Computed values

| Crystal | Functional | Result |
|---|---|---|
| CuInSe2 (110) [I-42d] covered by PtCoO2 (0001) [R-3m] | r²SCAN+rVV10 | shortest distance across 2.38 Å; interface dipole 0.956 eV |
| Rh (100) [Fm-3m] covered by PrMg (100) [Pm-3m], lattice match 3 | r²SCAN+rVV10 | work of separation 4.15 J/m²; shortest distance across 2.86 Å; contact potential -2.52 eV |